{"formula": "CoCr4CuS8", "sg": "F-43m, no. 216", "case": "neutral interstitial H atom (H_i), 28-atom cell, from the pure elements", "xc": "hybrid DFT (HSE06)", "remark": "doubtful: it includes the strain energy of another functional's geometry", "ΔEf [eV]": 1.05}
{"formula": "Sr3Al2Ge2", "sg": "Immm", "case": "(010) surface, 9.6 Å film", "xc": "HISS", "remark": "doubtful: it includes the strain energy of another functional's geometry", "surface energy per unit area [J/m^2]": 0.84}